DFT results

1. Nb2Ru4CdSn intermetallic (I41/amd): r2SCAN+rVV10 magnetic moment 0.00 μB/atom
2. Ba6SrThB6O18 (R-3): PBE0 magnetic moment 0.00 μB/atom